When tetragonal calcium palladium aluminum silicide CaPdAlSi2 (space group I-4m2) (+1.2% isotropic strain within the (100) plane) is calculated with DFT-r2SCAN, the density of states within about 0.2 eV of the Fermi energy is 0.207 states/eV per atom, the E_strain is 3.289 meV per atom and the mean biaxial stress (tension positive) is 2.463 GPa.